Computed values

| Crystal | Theory | Remark | Result |
|---|---|---|---|
| single Cl_Si defect 3.2 Å beneath the Si-terminated Mo₃Si(110) surface | rev-vdW-DF2 | this method missed its lab check on pure metals | energy to replace one silicon atom with chlorine, referred to gaseous HCl less half a molecule of H₂ and to solid silicon 5.00 eV |
| Cu in place of one Ni atom 2.0 Å below the ferromagnetic Ni(111) surface | BEEF-vdW on rescaled rev-vdW-DF2 geometries | the same calculation in rev-vdW-DF2 missed its lab check on pure metals | substitution energy of Cu for Ni relative to solid Cu and ferromagnetic bulk Ni 0.15 eV; E_segr from a like site at 4.0 Å depth to this site (negative if exothermic) -0.04 eV |